In3 La2 Te6 Y1(010) surface (C2/m, No. 12) (20.0 Å film) was studied in r2SCAN+SOC, where its CBM depth below vacuum equals 3.06 eV. Co1 Ga3 Hf3(100) surface (C2/m, No. 12) (9.3 Å film) was studied in BEEF-vdW, where its work function equals 4.03 eV. Within r²SCAN, v_{Nb}⁰ (site 2 of 2) in Al1 C2 Ge1 Nb4 (P-6m2, No. 187) (32-atom cell) is found to have a mean radial displacement of the defect's first coordination shell (positive outward) of 0.008 Å and a largest displacement magnitude among host-lattice atoms of 0.130 Å. Within HSE, As4 Ga4 In1 P1(11-20) surface (R3m, No. 160) (6.0 Å film) is found to have a valence band maximum below the vacuum level of 5.49 eV. Within GGA-PBEsol, monoclinic BaBiO3 (C2/m, No. 12) is found to have a DOS within ~0.4 eV of EF of 0.072 states/eV per atom. W substituting for Cr (8-fold site) in Mo4Cr3 (I4/mmm) (1 in 15) was studied in HSE12s, where its DOS within ~0.4 eV of EF equals 0.508 states/eV per atom. Al1 C2 Ta2 Zr3(11-20) surface (P3m1, No. 156) (6.3 Å film) was studied in HSE, where its DOS within ~0.2 eV of EF equals 0.447 states/eV per atom. Hf_{Zr} (5-fold site) in N3 Zr4 (P-1, No. 2) (1 in 16) was studied in optPBE-vdW, where its DOS within ~0.4 eV of EF equals 0.388 states/eV per atom. Within DFT-LDA, F3 H1 Zr4 (I-42m, No. 121) (remark: doubtful: it includes the strain energy of another functional's geometry) is found to have a mixing energy relative to ZrH and ZrF in the P42/mmc structure of -78.39 meV per atom. Within GGA-PBEsol, v_{Mg}⁰ in In5 Mg1 Ni1 (P4/mmm, No. 123) (28-atom cell) is found to have a DOS within ~0.4 eV of EF of 0.439 states/eV per atom. Al7 Ni4 Pt3 (P4/mmm, No. 123) was studied in N12, where its DOS within ~0.4 eV of EF equals 0.396 states/eV per atom. Cl substituting for O in Li6UO6 (R-3m) (1 in 24) was studied in HSE (remark: doubtful), where its computed width of the largest electronic gap close to EF equals 1.927 eV. O3 Sb1 Sr1 (R3, No. 146) was studied in PBEsol+D3(BJ), where its directionally averaged hole effective mass (harmonic mean) equals 4.839 m₀. F6 In1 Mn1 V1(11-20) surface (P312, No. 149) (5.5 Å film) was studied in HSE, where its largest local spin magnetic moment μ_spin equals 4.333 Bohr magnetons. Ag1 In4 Zr5 (P4/mmm, No. 123) was studied in GGA-PBEsol, where its bulk modulus B equals 107 GPa. Ca1 Cd1 Pd1(010) surface (Pnma, No. 62) (8.6 Å film) was studied in optB88-vdW, where its work function equals 3.65 eV.